crystal & symmetry & functional & result \\
\hline
C12H15N3S2 & Cc, monoclinic & r2SCAN+rVV10 & hole mass (at 9° from [10−1]) 13 m_e \\
LiYCl4 & I4_1/a, tetragonal & DFT (r2SCAN) & hole mass (in the ab plane) 7.9 m_e; hole mass (along c) 1.2 m_e \\
C5H18N2O21Se6V3 & P1, triclinic & r2SCAN+U+rVV10 & hole mass (at 10° from [110]) 25 m_e; hole mass (at 15° from the normal to the ab plane) 43 m_e \\
AgVO3·H2O & Pnma, orthorhombic & r2SCAN+rVV10 & hole mass (along b) 11 m_e; hole mass (along a) 15 m_e; hole mass (along c) 25 m_e \\
Cs3Nd2HoTe6 & C2/m, monoclinic & r2SCAN+rVV10 & hole mass (along a) 0.39 m_e; hole mass (along b) 0.39 m_e; hole mass (normal to the ab plane) 2.6 m_e \\
CsCeSiSe4 & P2_12_12_1, orthorhombic & r2SCAN+rVV10 & hole mass (along b) 27 m_e \\
Na2MgUS4 & P2/m, monoclinic & DFT (r2SCAN) & hole mass (along b) 0.62 m_e \\
RbMgBr3 & P63/mmc & r2SCAN+rVV10 & hole mass (in the ab plane) 1.2 m_e; hole mass (along c) 2.1 m_e \\
K2CaHgCl6 & R3, rhombohedral & r2SCAN+rVV10 & hole mass (in the ab plane) 2.7 m_e; hole mass (along c) 1.8 m_e \\
Bi4MgO8 & P-1 & DFT (r2SCAN) & hole mass (at 17° from the normal to the ab plane) 1.3 m_e; hole mass (at 27° from b) 1.8 m_e; hole mass (at 16° from a) 2.5 m_e \\
KHfON & Pca2_1, orthorhombic & DFT (r2SCAN) & hole mass (along b) 2.8 m_e; hole mass (along a) 3.3 m_e; hole mass (along c) 11 m_e \\
Ag2BeGeO4 & I-4, tetragonal & DFT (r2SCAN) & hole mass (in the ab plane) 2.4 m_e; hole mass (along c) 35 m_e \\